First-principles data

Q: What does r²SCAN give for an isolated 1.86 nm thick (111) slab of copper (No. 225) (9 atomic layers, with 9 F atoms/nm² adsorbed in an ordered layer on the top face)?
A: The vertical distance of fluorine above the slab's uppermost atom is 1.33 Å and the smallest F adatom–Cu nearest-neighbour separation is 1.96 Å.

Task: estimate the r²SCAN result for an isolated 0.67 nm thick (110) slab of molybdenum (No. 229) (3 atomic layers, with 7.1 F atoms/nm² adsorbed in an ordered layer on the top face).
Answer: vertical distance of fluorine above the slab's uppermost atom 1.54 Å and smallest F adatom–Mo nearest-neighbour separation 2.11 Å

Task: estimate the r²SCAN result for an isolated 0.8 nm thick (100) slab of copper dialuminide (No. 140) (8 atomic layers, both faces Al-terminated and cut 1.09 Å above the next Al layer, with 3.5 F atoms/nm² adsorbed in an ordered layer on the top face).
Answer: vertical distance of fluorine above the slab's uppermost atom 1.61 Å and smallest F adatom–Al nearest-neighbour separation 1.67 Å

Task: estimate the r²SCAN result for an isolated 0.67 nm thick (110) slab of rhodium metal (No. 225) (5 atomic layers, with 9.8 F atoms/nm² adsorbed in an ordered layer on the top face) (remark: magnetic here, unlike the bulk, perhaps spuriously).
Answer: vertical distance of fluorine above the slab's uppermost atom 1.54 Å and smallest F adatom–Rh nearest-neighbour separation 2.05 Å

Task: estimate the r²SCAN result for an isolated 1.17 nm thick (010) slab of nickel monosilicide (No. 62) (7 atomic layers, with 3.5 F atoms/nm² adsorbed in an ordered layer on the top face).
Answer: vertical distance of fluorine above the slab's uppermost atom 1.47 Å and smallest F adatom–Si nearest-neighbour separation 1.62 Å

Q: What does r²SCAN give for a free-standing 1.18 nm thick (001) film of NbAs (I41md) (8 atomic layers, unlike faces with the top one Nb-terminated, with 8.3 F atoms/nm² adsorbed in an ordered layer on the top face)?
A: The vertical distance of fluorine above the slab's uppermost atom is 1.41 Å and the smallest F adatom–Nb nearest-neighbour separation is 2.24 Å.